{"compound": "HP2-SiS2", "system": "mobile holes (h⁺)", "method": "HSE06 + SOC", "(S²σ/τ)_max at T = 300 K [×10¹⁰ W/(m K² s)]": 8.1, "(S²σ/τ)_max at T = 600 K [×10¹⁰ W/(m K² s)]": 10, "(S²σ/τ)_max at T = 900 K [×10¹⁰ W/(m K² s)]": 13}